crystal	space group	system	functional	remark	result
Fr2PdF6	Fm-3m, No. 225	-	DFT (r2SCAN)	-	m_e* 3.74 m0
C4H16Cl6N2Pt	Immm	-2.4% uniaxial strain along [100], other dimensions held	mBEEF	doubtful	reciprocal of the direction-averaged inverse hole effective mass 4.978 m0
CaGa4O7	C2/c, No. 15	uniaxial strain ∥ [010]: +1%	GLLB-SC	doubtful	reciprocal of the direction-averaged inverse hole effective mass 2.115 m0
Hg4Zn2S3Te3	P3m1	at 6 GPa	DFT (r2SCAN)	-	a-axis length 4.173 Å; unit-cell edge length c 20.53 Å; crystallographic density D_x 7.571 g/cc; mean nearest-neighbour (NN) spacing 2.450 Å; minimum first-shell distance around S 2.261 Å; longest S bond length in the first coordination shell 2.541 Å
V2WFe	Fm-3m, No. 225	-	MACE-MPA-0 (machine-learned potential)	-	speed of sound (longitudinal, polycrystalline) 6.005 km/s; transverse elastic wave velocity in the polycrystal 2.843 km/s; elastic Debye temperature θ_D 401.0 K
RbIF	I4/mmm	-	hybrid DFT (HSE06)	-	crystallographic density D_x 4.093 g/cc; mean nearest-neighbour (NN) spacing 2.667 Å; a-axis length 4.227 Å; unit-cell edge length c 21.01 Å; ⟨d⟩ from the I site to its 2 NNs 2.673 Å
MoGa2	P6222, No. 180	-	DFT (r2SCAN)	-	density of states within about 0.4 eV of the Fermi energy 0.421 states/eV per atom
Mg2CdZnS4	P3m1, No. 156	ordering with P3m1 symmetry, 30% of pairs unlike	hybrid DFT (HSE06)	-	cell volume per atom 22.7 Å3/atom
KRbCd2Co2Cl12	C2, No. 5	-	DFT-PBEsol	-	cell volume per atom 27.2 Å3/atom
Ni2BrCl3	P-1, No. 2	ordering with P-1 symmetry, 43% of pairs unlike	rVV10	doubtful: it relaxed to a cell whose proportions differ from the given one's by over 8%	energy difference ΔE with respect to the P1 arrangement having 50% dissimilar-atom pairs 2.979 meV/atom
CdSnS	P3m1, No. 156	-1.2% (0001) biaxial strain	DFT (LDA)	-	density of states within about 0.2 eV of the Fermi energy 0.327 states/eV per atom; mean Fermi speed 7.566 10⁵ m/s
K2PbTa2O7	I4/mmm, No. 139	-	hybrid DFT (HSE06)	-	m_e* 0.47 m0